Simulation summary

CrNi₅ in No. 38; MEAM (force field); G_VRH: 80.18 GPa; VRH-averaged elastic modulus E: 210.1 GPa; VRH Poisson's ratio: 0.310; vL (polycrystal): 5.809 km s⁻¹; vt (polycrystal): 3.049 km s⁻¹; ΘD (elastic): 455.3 K
HfV8W3 in P3m1; PET-OMat-S (machine-learned potential); G_VRH: 68.87 GPa; VRH-averaged elastic modulus E: 185.3 GPa; C11: 298.7 GPa; C12: 146.0 GPa; C13: 155.6 GPa; C33: 280.8 GPa